Simulation summary

The etch step (*O)SiF3 + HF(g) → *OH + SiF4(g) (HF breaking the last Si-O back bond; once the site has reacted with 3 HF) on bare α-quartz SiO2(0001) reconstructed into surface Si–O–Si bridges (in-plane cell area of 1.44 nm²) was studied in HSE06-D3(BJ)//r2SCAN+rVV10 (remark: not checked against measurements), where its reactant adsorption energy (negative if bound) equals -0.21 eV, its relative energy of the separated products (separated reactants = 0) equals -0.12 eV, its net energy change from separated reactants to separated products at the best site located equals -0.22 eV, its energy change on forming the adsorbed products from the separated reactants equals -0.42 eV and its energy required to desorb the volatile reaction product equals 0.30 eV.